Calculated properties

| Compound | Symmetry | Case | Functional | Result |
|---|---|---|---|---|
| rock-salt indium monoselenide(111) surface | Fm-3m | outermost layer half a layer of In, subsurface Se | r2SCAN | outer atoms move out from slab middle (In) -0.03 Å |
| zirconium molybdate(0001) surface | P-31c | outermost layer 3 O, subsurface 3 Mo | r2SCAN+rVV10 | outer atoms move out from slab middle (O) -0.02 Å |
| Ti2VAl3(110) surface | Cmmm | outermost layer half a layer of V, subsurface Al | r2SCAN | outer atoms move out from slab middle (V) -0.24 Å |
| CrCoSi(001) surface | Pnma | outermost layer Cr, subsurface Si | r2SCAN | outer atoms move out from slab middle (Cr) -0.14 Å |